{"formula": "La3FeAu", "sg": "C2/m", "case": "(010) surface, 3.8 Å film", "xc": "WC", "WF [eV]": 1.48}
{"formula": "Y4SnC2Bi", "sg": "P-6m2", "case": "neutral Y vacancy (site 2 of 2), 32-atom cell", "xc": "r2SCAN", "mean outward displacement of first-shell atoms from the defect site [Å]": 0.174, "maximum change in position of a host atom [Å]": 0.272}